amorphous Si3N4 with surface densities of 4.3 NH2 and 4.3 NH per nm², Mo(CO)6 adsorbed, simulation cell cross-section 1.16 nm² by r2SCAN+rVV10 (remark: one patch of a glass that a learned potential made; the slab has a lower form) → minimum interatomic distance between O of the adsorbed molecule and H of the substrate surface 2.25 angstrom, Q_Bader(adsorbate) -0.04 e
methylated amorphous SiO2 as a model for SiOCH, with 2.8 Si–CH3 nm⁻² and 1.4 OH nm⁻², HCOOH adsorbed, simulation cell cross-section 1.45 nm² by r2SCAN+rVV10 (remark: one patch of a glass that a learned potential made; the slab may have a lower form) → minimum interatomic distance between O of the adsorbed molecule and H of the substrate surface 1.80 angstrom, minimum interatomic distance between H of the adsorbed molecule and O of the substrate surface 2.13 angstrom, Q_Bader(adsorbate) 0.01 e